First-principles data

wurtzite-phase CdSe (P6_3mc) with an Br concentration of 4.9×10²⁰ cm⁻³ (2.78% of the Se sites), periodic array of neutral dopants, at the undoped r2SCAN+rVV10 lattice, no spin-orbit coupling by LAK on r²SCAN geometries (remark: not checked against measurements) → electron Fermi energy (E_F − E_c) from the unperturbed host band structure at the same carrier concentration 1.016 eV, DOS at the Fermi level in the rigid-band approximation (undoped host, same electron density) 1.1e+21 per eV per cm³
antimony-doped Zn2SnO4 (P4122) with Sb substituting on 3.12% of Zn sites (7.7×10²⁰ cm⁻³), periodic array of neutral dopants, site beside 4 O, at the undoped r2SCAN lattice, site symmetry 2, no spin-orbit coupling by TASK on r²SCAN geometries (remark: not checked against measurements) → electron Fermi energy (E_F − E_c) from the unperturbed host band structure at the same carrier concentration 0.888 eV, DOS at the Fermi level in the rigid-band approximation (undoped host, same electron density) 1.6e+21 per eV per cm³
MgZnO2 (Pmc2₁) containing 6.6×10²⁰ cm⁻³ Mo dopants on Zn sites (Mo occupancy of 3.12% of the Zn sites), ordered alloy, periodic array of neutral dopants, at the undoped r2SCAN lattice, site symmetry 1, no spin-orbit coupling by LAK on r²SCAN geometries (remark: not checked against measurements; another form is close in energy, and other methods may prefer it) → Fermi energy measured from the bottom of the conduction band 0.685 eV
cubic BN (F-43m) with S on 1.56% of the N sites (1.3×10²¹ cm⁻³), periodic array of neutral dopants, at the undoped r2SCAN lattice, no spin-orbit coupling by r2SCAN meta-GGA (remark: not checked against measurements) → penetration of the Fermi level into the conduction band of the impurity-free host with as many electrons in a uniform positive background 0.481 eV
W-doped Zn2SnO4 (P4122), 12.5% W_Sn, 1.5×10²¹ cm⁻³, periodic array of neutral dopants, at the undoped r2SCAN lattice, no spin-orbit coupling by LAK on r²SCAN geometries (remark: not checked against measurements; dopant states pin the Fermi level, so the carrier count is an estimate) → electron Fermi energy (E_F − E_c) from the unperturbed host band structure at the same carrier concentration 0.328 eV, DOS at the Fermi level in the rigid-band approximation (undoped host, same electron density) 6.2e+20 per eV per cm³
heavily doped InSb (F-43m) with 1.56% substitution of Sb by S ([S] = 2.3×10²⁰ cm⁻³), periodic array of neutral dopants, at the undoped r2SCAN+rVV10 lattice, no spin-orbit coupling by r2SCAN meta-GGA (remark: not checked against measurements) → electron Fermi energy (E_F − E_c) from the unperturbed host band structure at the same carrier concentration 0.842 eV, DOS at the Fermi level in the rigid-band approximation (undoped host, same electron density) 1.9e+21 per eV per cm³
H_O-doped TiO2 anatase (I41/amd) at 0.781% O-site occupancy (4.6×10^20 cm^-3), periodic array of neutral dopants, at the undoped r2SCAN lattice, no spin-orbit coupling by TASK on r²SCAN geometries (remark: not checked against measurements) → penetration of the Fermi level into the conduction band of the impurity-free host with as many electrons in a uniform positive background 0.201 eV
BAs (F-43m) with 6.25% of the B atoms replaced by Ge (2.3×10²¹ cm⁻³), periodic array of neutral dopants, at the undoped r2SCAN lattice, no spin-orbit coupling by HSE06 on r²SCAN geometries (remark: not checked against measurements) → penetration of the Fermi level into the conduction band of the impurity-free host with as many electrons in a uniform positive background 0.459 eV
BP (F-43m) with 3.12% of the B atoms replaced by Ge (1.3×10²¹ cm⁻³), periodic array of neutral dopants, at the undoped r2SCAN lattice, no spin-orbit coupling by HSE06 on r²SCAN geometries (remark: not checked against measurements) → electron Fermi energy (E_F − E_c) from the unperturbed host band structure at the same carrier concentration 0.310 eV, DOS at the Fermi level in the rigid-band approximation (undoped host, same electron density) 6.9e+21 per eV per cm³
F-doped Zn2SnO4 (P4122), 6.25% F_O, 3.1×10²¹ cm⁻³, periodic array of neutral dopants, site beside 3 Zn and 1 Sn, at the undoped r2SCAN lattice, site symmetry 1, no spin-orbit coupling by TASK on r²SCAN geometries (remark: not checked against measurements; another form is close in energy, and other methods may prefer it) → penetration of the Fermi level into the conduction band of the impurity-free host with as many electrons in a uniform positive background 1.843 eV
MgZnO2 (Pmc2₁) containing 6.6×10²⁰ cm⁻³ Zr dopants on Mg sites (Zr occupancy of 3.12% of the Mg sites), ordered alloy, periodic array of neutral dopants, at the undoped r2SCAN lattice, no spin-orbit coupling by LAK on r²SCAN geometries (remark: not checked against measurements) → Fermi energy measured from the bottom of the conduction band 1.076 eV
Ia-3 phase of In2O3 with titanium incorporated at 1.56% of its indium sites (4.8×10²⁰ dopants per cm³), periodic array of neutral dopants, site beside 6 O, at the undoped r2SCAN lattice, site symmetry 2, no spin-orbit coupling by LAK on r²SCAN geometries (remark: not checked against measurements; another form is close in energy, and other methods may prefer it) → Fermi energy measured from the bottom of the conduction band 0.791 eV
α-Ga2O3 (R-3c) with H on 1.04% of the O sites (6.5×10²⁰ cm⁻³), periodic array of neutral dopants, at the undoped r2SCAN lattice, no spin-orbit coupling by r2SCAN meta-GGA (remark: not checked against measurements; the Fermi level is uncertain) → Fermi energy measured from the bottom of the conduction band 0.804 eV
wurtzite CdSe (P63mc) with Ga on 6.25% of the Cd sites (1.1×10²¹ cm⁻³), periodic array of neutral dopants, at the undoped r2SCAN+rVV10 lattice, no spin-orbit coupling by LAK on r²SCAN geometries (remark: not checked against measurements) → electron Fermi energy (E_F − E_c) from the unperturbed host band structure at the same carrier concentration 1.420 eV, DOS at the Fermi level in the rigid-band approximation (undoped host, same electron density) 2.1e+21 per eV per cm³
Pmc21 MgZnO2 doped with 1.3×10^21 cm^-3 Ce on Mg sites (6.25% substitution), ordered alloy, periodic array of neutral dopants, at the undoped r2SCAN lattice, no spin-orbit coupling by TASK on r²SCAN geometries (remark: not checked against measurements) → Fermi energy measured from the bottom of the conduction band 0.960 eV
AlP (F-43m) with Se on 1.56% of the P sites (3.8×10²⁰ cm⁻³), periodic array of neutral dopants, at the undoped r2SCAN lattice, no spin-orbit coupling by r2SCAN meta-GGA (remark: not checked against measurements) → electron Fermi energy (E_F − E_c) from the unperturbed host band structure at the same carrier concentration 0.234 eV, DOS at the Fermi level in the rigid-band approximation (undoped host, same electron density) 2.7e+21 per eV per cm³
rhenium-doped 2H-MoS2 (P63/mmc) at a doping level of 3.7×10²⁰ atoms/cm³ (2% Mo-site substitution), bulk layered crystal, periodic array of neutral dopants, at the undoped r2SCAN+rVV10 lattice, no spin-orbit coupling by r²SCAN on r²SCAN+rVV10 geometries (remark: not checked against measurements) → electron Fermi energy (E_F − E_c) from the unperturbed host band structure at the same carrier concentration 0.075 eV, DOS at the Fermi level in the rigid-band approximation (undoped host, same electron density) 1.2e+22 per eV per cm³
Zr-doped GaN (P63mc, 2.78% of Ga sites substituted, 1.2×10²¹ cm⁻³), periodic array of neutral dopants, at the undoped r2SCAN lattice, no spin-orbit coupling by TASK on r²SCAN geometries (remark: not checked against measurements) → electron Fermi energy (E_F − E_c) from the unperturbed host band structure at the same carrier concentration 1.325 eV, DOS at the Fermi level in the rigid-band approximation (undoped host, same electron density) 2e+21 per eV per cm³
wurtzite-phase CdS (P6_3mc) with an Cl concentration of 2.8×10²⁰ cm⁻³ (1.39% of the S sites), periodic array of neutral dopants, at the undoped r2SCAN+rVV10 lattice, no spin-orbit coupling by r2SCAN meta-GGA (remark: not checked against measurements) → penetration of the Fermi level into the conduction band of the impurity-free host with as many electrons in a uniform positive background 0.680 eV
BAs (F-43m) with Ge on 3.12% of the B sites (1.1×10²¹ cm⁻³), periodic array of neutral dopants, at the undoped r2SCAN lattice, no spin-orbit coupling by HSE06 on r²SCAN geometries (remark: not checked against measurements) → penetration of the Fermi level into the conduction band of the impurity-free host with as many electrons in a uniform positive background 0.308 eV
wurtzite-phase CdS (P6_3mc) with an I concentration of 5.5×10²⁰ cm⁻³ (2.78% of the S sites), periodic array of neutral dopants, at the undoped r2SCAN+rVV10 lattice, no spin-orbit coupling by r2SCAN meta-GGA (remark: not checked against measurements) → penetration of the Fermi level into the conduction band of the impurity-free host with as many electrons in a uniform positive background 0.950 eV
heavily doped InSb (F-43m) with 3.12% substitution of Sb by Te ([Te] = 4.5×10²⁰ cm⁻³), periodic array of neutral dopants, at the undoped r2SCAN+rVV10 lattice, no spin-orbit coupling by TASK on r²SCAN geometries (remark: not checked against measurements; the sampled k-points may miss some valleys) → Fermi energy measured from the bottom of the conduction band 0.995 eV
Si3Ge in the P-4m2 structure with 0.521% substitution of Si by Sb (1.9×10²⁰ cm⁻³), ordered alloy, periodic array of neutral dopants, site beside 2 Si and 2 Ge, at the undoped r2SCAN lattice, site symmetry mm2, no spin-orbit coupling by TASK on r²SCAN geometries (remark: not checked against measurements; another form is close in energy, and other methods may prefer it) → electron Fermi energy (E_F − E_c) from the unperturbed host band structure at the same carrier concentration 0.267 eV, DOS at the Fermi level in the rigid-band approximation (undoped host, same electron density) 1.8e+21 per eV per cm³
InN:Te (P6₃mc) with [Te] = 8.9×10²⁰ cm⁻³ (2.78% of N sites), periodic array of neutral dopants, at the undoped r2SCAN lattice, no spin-orbit coupling by LAK on r²SCAN geometries (remark: not checked against measurements) → penetration of the Fermi level into the conduction band of the impurity-free host with as many electrons in a uniform positive background 1.523 eV
In2O3 (Ia-3) with Si on 1.56% of the In sites (4.8×10²⁰ cm⁻³), periodic array of neutral dopants, site beside 6 O, at the undoped r2SCAN lattice, site symmetry -3, no spin-orbit coupling by r2SCAN meta-GGA (remark: not checked against measurements; another form is close in energy, and other methods may prefer it) → penetration of the Fermi level into the conduction band of the impurity-free host with as many electrons in a uniform positive background 0.846 eV
heavily doped GaSb (F-43m) with 3.12% substitution of Ga by Sn ([Sn] = 5.5×10²⁰ cm⁻³), periodic array of neutral dopants, at the undoped r2SCAN+rVV10 lattice, no spin-orbit coupling by r2SCAN meta-GGA (remark: not checked against measurements; the sampled k-points may miss some valleys) → penetration of the Fermi level into the conduction band of the impurity-free host with as many electrons in a uniform positive background 0.539 eV
MgZnO2 (Pmc2₁) containing 6.6×10²⁰ cm⁻³ Ce dopants on Mg sites (Ce occupancy of 3.12% of the Mg sites), ordered alloy, periodic array of neutral dopants, at the undoped r2SCAN lattice, no spin-orbit coupling by LAK on r²SCAN geometries (remark: not checked against measurements) → Fermi energy measured from the bottom of the conduction band 0.720 eV
InAlP2:Te (space group P-4m2) with Te substituting 3.12% of P, [Te_P] = 6.8×10²⁰ cm⁻³, ordered alloy, periodic array of neutral dopants, at the undoped r2SCAN lattice, no spin-orbit coupling by LAK on r²SCAN geometries (remark: not checked against measurements; the sampled k-points may miss some valleys) → Fermi energy measured from the bottom of the conduction band 0.248 eV